Task: estimate the r2SCAN result for Cu7Ge (space group Fm-3m).
Answer: shear modulus μ 49 GPa and elastic modulus 133 GPa